crystal & symmetry & case & functional & result \\
\hline
cubic diamond (C) & - & Cl$_\text{C}$, charge -1, spin 1, about C2v symmetry, nucleus: Cl with 4 C at 1.73 to 2.08 Å, part of the defect, 2.08 Å from the atom with the most spin & PBEsol on HSE06 geometries & C$_{Q}$(³⁵Cl) -50.3 MHz; atomic spin population (Voronoi partitioning) 0.362 electrons \\
monoclinic ZrO$_{2}$ & P2$_{1}$/c, No. 14 & nearest-neighbor V$_\text{O}$–Cl$_\text{O}$ pair, charge -2, spin 1/2, on the O site with 4 Zr at a mean 2.21 Å and the O site with 3 Zr at a mean 2.09 Å, about C1 symmetry, nucleus: Cl with 3 Zr at 2.41 to 2.59 Å and 3 O at 2.67 to 2.73 Å, part of the defect, 4.38 Å from the atom with the most spin & HSE06 hybrid DFT & C$_{Q}$(³⁵Cl) 8.59 MHz; EFG asymmetry parameter η 0.70; atomic spin population (Voronoi partitioning) 0.010 electrons; l = 1 component of the spin population in the atom's PAW sphere -0.002 electrons; N$_{d}$↑ − N$_{d}$↓ in the atom's PAW sphere 0.002 electrons \\
4H-SiC & P6$_{3}$mc, No. 186 & nearest-neighbor O$_\text{i}$–Cl$_\text{C}$ pair, 4H polytype, charge 0, spin 1/2, on the quasi-cubic site of C, about Cs symmetry, nucleus: Cl with 2 Si at 2.10 to 2.21 Å and 1 O at 2.29 Å, part of the defect, 2.21 Å from the atom with the most spin & DD-PBE0 on HSE06 geometries & C$_{Q}$(³⁵Cl) -28.6 MHz; atomic spin population (Voronoi partitioning) 0.020 electrons \\